Calculated properties

[PBE0-D3(BJ)/SMD//B3LYP-D4] Si-N cleavage by aqueous HO₂⁻ (O-O bond preserved) in a Si(CH₃)₂(NH₂)-NHSiH₃ cluster representing SiCN, 3 additional explicit waters, etchant concentration 1 mol/L, associative mechanism, alternative to the lowest-energy path located (remark: this method missed its lab check; ωB97M-V's Si-N barriers are far below those from measured etch rates): ΔG‡(25 °C, largest rise from reactants or any earlier minimum) = 80.9 kJ/mol
[LC-ωPBE-D3(BJ)/SMD//B3LYP-D4] the aqueous cleavage of the Si-Ge bond of Si(GeH3)(OH)2-GeH3 (a cluster model of SiGe) by HF, 2 further explicit waters, etchant at 1 mol/L, an alternative to the lowest path found, associative path (remark: this method missed its lab check; ωB97M-V's barriers for Ge and SiGe are far above those from measured etch rates): ΔG‡(25 °C, largest rise from reactants or any earlier minimum) = 91.4 kJ/mol
[PBE0-D3(BJ)/SMD//B3LYP-D4] wet-etch step in which H₃PO₄ in water breaks the Hf-O bond of the HfO₂ cluster model Hf(OH)₂F-OHf(OH)₃, extra explicit H2O: 3, etchant: 1 mol/L, path: alternative to lowest found, mechanism: metal binds incoming group first (remark: this method missed its lab check; the metal has fewer neighbors than in many solids, so may react far more easily than its film; the metal may hold too few waters; ωB97M-V's barriers on metals are below measured ones; forms with a further bridge, which can be much lower, were left out): ΔG‡(25 °C, largest rise from reactants or any earlier minimum) = 47.3 kJ/mol
[ωB97M-V/C-PCM//B3LYP-D4] Ga-O bond-breaking step in the wet etch of Ga(OH)₂(H₂O)-OSi(OH)₃ (cluster model of Ga silicate) by aqueous HF with H₃O⁺, with 3 extra waters treated explicitly, 1 mol L⁻¹ preassembled etchant, metal first coordinates the incoming group (remark: this method missed its lab check; the metal has fewer neighbors than in many solids, so may react far more easily than its film; the metal may hold too few waters; ωB97M-V's barriers on metals are below measured ones; forms with a further bridge, which can be much lower, were left out): ΔG‡(25 °C, largest rise from reactants or any earlier minimum) = 61.8 kJ/mol, per-bond log10 TST rate (rate in s⁻¹) for 1 M preassociated etchant at T = 25 °C = 2.0
[ωB97M-V/C-PCM//B3LYP-D4] wet-etch reaction in which HF in water breaks the Si-Si bond of silicon modeled as a SiF₃-SiH₂F cluster, explicit solvation by 3 further H2O, 1 mol dm⁻³ etchant, by an associative mechanism (remark: this method missed its lab check): free energy of activation ΔG_act (25 °C, max. rise from reactants or any prior minimum, even off-path) = 111.6 kJ/mol, log10 of the reaction rate per bond in 1/s from the Eyring equation at 25 °C with 1 M etchant = -6.8
[PBE0-D3(BJ)/SMD//B3LYP-D4] wet-etch step in which aqueous F⁻ together with NH₄⁺ breaks the Si-O bond of Si(OH)F₂-OSi(OH)₃ (cluster model for SiO₂), associative alternative to the most favorable pathway found, 1 M etchant as a preformed complex, 3 added explicit waters (remark: this method missed its lab check): ΔG‡(25 °C, largest rise from reactants or any earlier minimum) = 68.5 kJ/mol
[r2SCAN-D4/SMD//B3LYP-D4] aqueous Ge–Si hydrolysis (cluster: GeH(SiH₃)(OH)-SiH₃, model for: SiGe, reagent: H2O, assisting species: NH₃), explicit solvation by 3 further H2O, 1 mol dm⁻³ etchant, by an associative mechanism (remark: this method missed its lab check; ωB97M-V's barriers for Ge and SiGe are far above those from measured etch rates): ΔG‡(25 °C, largest rise from reactants or any earlier minimum) = 119.2 kJ/mol, log10 of the reaction rate per bond in 1/s from the Eyring equation at 25 °C with 1 M etchant = -8.1
[PBE0-D3(BJ)/SMD//B3LYP-D4] Ge–Ge bond cleavage by water in the Ge cluster model Ge(GeH₃)(OH)₂-GeH₃ in the aqueous phase, direct pathway with no adduct intermediate, in pure water, 6 extra water molecules treated explicitly (remark: this method missed its lab check; ωB97M-V's barriers for Ge and SiGe are far above those from measured etch rates): ΔG‡(25 °C, largest rise from reactants or any earlier minimum) = 122.9 kJ/mol, log₁₀(k_TST/s⁻¹) per bond (pure H₂O, 25 °C) = -8.7
[ωB97M-V/SMD//B3LYP-D4] the aqueous cleavage of the B-O bond of B(OH)2-OSi(OH)3 (a cluster model of borosilicate glass) by H3PO4, 6 further explicit waters, etchant at 1 mol/L, an alternative to the lowest path found, associative path (remark: this method missed its lab check): ΔG‡(25 °C, largest rise from reactants or any earlier minimum) = 62.4 kJ/mol
[PBE0-D3(BJ)/SMD//B3LYP-D4] wet-etch step in which H₃PO₄ in water breaks the Sn-O bond of the SnO₂ cluster model SnF₃-OSn(OH)₃, extra explicit H2O: 3, etchant: 1 mol/L, path: alternative to lowest found, mechanism: metal binds incoming group first (remark: this method missed its lab check; rough, as a constrained structure stands in for a saddle; the metal has fewer neighbors than in many solids, so may react far more easily than its film; the metal may hold too few waters; ωB97M-V's barriers on metals are below measured ones; forms with a further bridge, which can be much lower, were left out): ΔG‡(25 °C, largest rise from reactants or any earlier minimum) = 65.7 kJ/mol
[LC-ωPBE-D3(BJ)/SMD//B3LYP-D4] aqueous-phase reaction of Si(OH)₃-OH with water that breaks the Si–O bond, 1 further explicit water, in pure water, an alternative to the lowest path found, associative path (remark: this method missed its lab check): ΔG‡(25 °C, largest rise from reactants or any earlier minimum) = 105.7 kJ/mol
[DLPNO-CCSD(T)/CBS//B3LYP-D4 plus ωB97M-V/SMD solvation] the aqueous cleavage of the Al-O bond of Al(OH)2(H2O)-OAl(OH)2(H2O) (a cluster model of Al2O3) by H2O2 (keeping its O-O bond), 3 further explicit waters, etchant at 1 mol/L, a path on which the metal first binds the new group (remark: this method missed its lab check; the metal has fewer neighbors than in many solids, so may react far more easily than its film; the metal may hold too few waters; ωB97M-V's barriers on metals are below measured ones; forms with a further bridge, which can be much lower, were left out): ΔG‡(25 °C, largest rise from reactants or any earlier minimum) = 56.1 kJ/mol, log10 of the reaction rate per bond in 1/s from the Eyring equation at 25 °C with 1 M etchant = 3.0
[ωB97M-V/SMD//B3LYP-D4] aqueous reaction Si(NHSiH₃)(NH₂)₂-NH₂ + HF + HCl (Si–N cleavage, silicon nitride cluster model), 3 extra explicit H2O, [preassociated etchant] = 1 M, associative mechanism (remark: this method missed its lab check; ωB97M-V's Si-N barriers are far below those from measured etch rates): ΔG‡(25 °C, largest rise from reactants or any earlier minimum) = 30.3 kJ/mol, per-bond log10 TST rate (rate in s⁻¹) for 1 M preassociated etchant at T = 25 °C = 7.5